Tl4Ce3InSe8 in R-3m | r²SCAN+rVV10 | states at the Fermi level: 0.33 per eV per atom